First-principles data

When t-phase Hf0.5Zr0.5O2 (space group P42/nmc) with 6.25 cation% La and 6.25 cation% Ta (coherent with the (001) plane of the polar phase at +2% biaxial strain, in its own most stable orientation, one SQS supercell (Hf14Zr14La2Ta2O64)) is calculated with r2SCAN+rVV10 (remark: the tetragonal cell is distorted, and is tetragonal only on average), the effective coordination number of Ta is 5.6, the mean bond length of Ta is 1.988 Å, the effective coordination number of O is 3.1 and the mean bond length of O is 2.122 Å.